## tetragonal Sc2MgTiC in No. 123
r²SCAN results
σ_abs/V for a small spherical nanoparticle in water at λ = 400–700 nm: 16 μm²/μm³
σ_abs/V for a small spherical nanoparticle in water at λ = 700–1350 nm: 6.2 μm²/μm³

## tetragonal W3B2 in No. 127
r²SCAN results
σ_abs/V for a small spherical nanoparticle in water at λ = 400–700 nm: 15 μm²/μm³
σ_abs/V for a small spherical nanoparticle in water at λ = 700–1350 nm: 3.1 μm²/μm³

## simple hexagonal graphite (C)
r²SCAN+rVV10 results
σ_abs/V for a small spherical nanoparticle in water at λ = 400–700 nm: 9.6 μm²/μm³
σ_abs/V for a small spherical nanoparticle in water at λ = 700–1350 nm: 5.0 μm²/μm³

## tetragonal LaTiPO in No. 129
r²SCAN results
σ_abs/V for a small spherical nanoparticle in water at λ = 400–700 nm: 7.8 μm²/μm³
σ_abs/V for a small spherical nanoparticle in water at λ = 700–1350 nm: 12 μm²/μm³

## Sr5In6 in P-6m2
r²SCAN results
σ_abs/V for a small spherical nanoparticle in water at λ = 400–700 nm: 22 μm²/μm³
σ_abs/V for a small spherical nanoparticle in water at λ = 700–1350 nm: 5.8 μm²/μm³

## tetragonal Ni2PtGa in No. 123
r²SCAN results
σ_abs/V for a small spherical nanoparticle in water at λ = 400–700 nm: 14 μm²/μm³
σ_abs/V for a small spherical nanoparticle in water at λ = 700–1350 nm: 3.1 μm²/μm³

## tetragonal SrPt3Ge in No. 107
r²SCAN results
σ_abs/V for a small spherical nanoparticle in water at λ = 400–700 nm: 17 μm²/μm³
σ_abs/V for a small spherical nanoparticle in water at λ = 700–1350 nm: 3.9 μm²/μm³

## tetragonal MoNi2Au in No. 123
r²SCAN results
σ_abs/V for a small spherical nanoparticle in water at λ = 400–700 nm: 11 μm²/μm³
σ_abs/V for a small spherical nanoparticle in water at λ = 700–1350 nm: 3.9 μm²/μm³

## Ga3Al7 in C2/m
r²SCAN results
σ_abs/V for a small spherical nanoparticle in water at λ = 400–700 nm: 2.1 μm²/μm³
σ_abs/V for a small spherical nanoparticle in water at λ = 700–1350 nm: 0.81 μm²/μm³

## monoclinic Yb2Pd3Ga9 in No. 15
r²SCAN results
σ_abs/V for a small spherical nanoparticle in water at λ = 400–700 nm: 10 μm²/μm³
σ_abs/V for a small spherical nanoparticle in water at λ = 700–1350 nm: 3.2 μm²/μm³

## GdAu in Pm-3m
r²SCAN results
σ_abs/V for a small spherical nanoparticle in water at λ = 400–700 nm: 30 μm²/μm³
σ_abs/V for a small spherical nanoparticle in water at λ = 700–1350 nm: 6.1 μm²/μm³

## Sc3CoAl3Ge2 in P-62m
r²SCAN results
σ_abs/V for a small spherical nanoparticle in water at λ = 400–700 nm: 10 μm²/μm³
σ_abs/V for a small spherical nanoparticle in water at λ = 700–1350 nm: 3.4 μm²/μm³

## BaCaPd in P21/m
r²SCAN results
σ_abs/V for a small spherical nanoparticle in water at λ = 400–700 nm: 34 μm²/μm³
σ_abs/V for a small spherical nanoparticle in water at λ = 700–1350 nm: 6.6 μm²/μm³

## hexagonal Mg2InN in No. 194
r²SCAN results
σ_abs/V for a small spherical nanoparticle in water at λ = 400–700 nm: 22 μm²/μm³
σ_abs/V for a small spherical nanoparticle in water at λ = 700–1350 nm: 2.3 μm²/μm³

## orthorhombic Ba2MgAu in No. 38
r²SCAN results
σ_abs/V for a small spherical nanoparticle in water at λ = 400–700 nm: 43 μm²/μm³
σ_abs/V for a small spherical nanoparticle in water at λ = 700–1350 nm: 5.5 μm²/μm³

## orthorhombic AgAu4Ga in No. 74
r²SCAN results
σ_abs/V for a small spherical nanoparticle in water at λ = 400–700 nm: 25 μm²/μm³
σ_abs/V for a small spherical nanoparticle in water at λ = 700–1350 nm: 1.8 μm²/μm³